Task: estimate the HSE06 hybrid DFT result for a neutral titanium vacancy defect in TiHfMg2N4 (P2/m, no. 10) (calculated in a cell of 32 atoms) (remark: doubtful: the moment doesn't fit the electron count, so bands are partly filled on this k-mesh).
Answer: calculated largest energy gap near the Fermi level 0.241 eV, calculated HOMO-LUMO energy gap ΔE_HL 0.000 eV, net μ_spin per cell 2.75 μB and largest local magnetic moment (spin contribution) 0.458 μB